Simulation summary

| Formula | Symmetry | Functional | K0 [GPa] | experiment |
|---|---|---|---|---|
| La2PdCuGe2 | P-6m2 | GGA-PBEsol | 88 | - |
| tetragonal SrNbIr | P4/nmm, no. 129 | PET-OMat-S (machine-learned potential) | 54 | - |
| Ta2NbMo13 | P4/mmm | r²SCAN | 259 | - |
| monoclinic WHfTe3S | Cm, no. 8 | r2SCAN+rVV10 | 32 | - |
| orthorhombic InAl3P2Sb2 | Cmm2, no. 35 | MACE-MPA-0 (machine-learned potential) | 65 | - |
| LaYO3 | P-6m2 | GGA-PBEsol | 107 | - |
| trigonal Ti8Si2C3N3 | P-3m1, no. 164 | GGA-PBEsol | 222 | - |
| ScIn2CrO6 | R3 | HSE | 192 | - |
| tetragonal LaPt3Sb | I4mm, no. 107 | GGA-PBEsol | 141 | - |
| CaSn2Te3 | P-3m1 | MACE-MPA-0 (machine-learned potential) | 37 | - |
| tetragonal Ta6Ir5Ru3Al2 | I4mm, no. 107 | PET-OMat-S (machine-learned potential) | 244 | - |
| trigonal CsPbInCl6 | P312, no. 149 | PET-OMat-S (machine-learned potential) | 12 | - |
| monoclinic KNaTa2S6 | Cm, no. 8 | GGA-PBEsol | 36 | - |
| cubic ZrNbMoIr | F-43m, no. 216 | GGA-PBEsol | 226 | - |
| hexagonal LaPd3In2 | P6_3/mmc, no. 194 | GGA-PBEsol | 108 | - |
| Pt4NiPd3Au4Ga4 | I4mm | GGA-PBEsol | 196 | - |
| monoclinic Pd3Au8 | C2/m, no. 12 | PET-MAD-S 1.6 (machine-learned potential) | 120 | - |
| monoclinic Sc6S5 | C2/m, no. 12 | r²SCAN | 96 | - |
| rhombohedral LaY2Ni9 | R-3m, no. 166 | MACE-MPA-0 (machine-learned potential) | 122 | - |
| tetragonal MgYAgAu | I4/mmm, no. 139 | r²SCAN | 78 | - |
| CsKSe | P4/nmm | PET-OMat-S (machine-learned potential) | 14 | - |
| monoclinic Y2Ag2Te3S | Cm, no. 8 | PET-OMat-S (machine-learned potential) | 44 | - |
| orthorhombic CrCo5 | Amm2, no. 38 | MACE-MPA-0 (machine-learned potential) | 209 | - |
| gold | - | GGA-PBEsol | 174 | bulk modulus = 173.2 GPa (fcc, 293 K) |